Calculated properties

* sapphire (Al2O3), H interstitial neighboring a F-on-O substitution, overall spin moment 0 μB when the defect charge is +2, 1 μB when it is +1, metastable arrangement when it is +2: r2SCAN (remark: one charge is never the lowest (negative U); the pair isn't bound at some charges; one vibration describes it poorly; from an extrapolated curve; such values missed their lab check) dimensionless Huang–Rhys coupling constant S for the defect relaxing in charge state +1 from its charge +2 geometry 60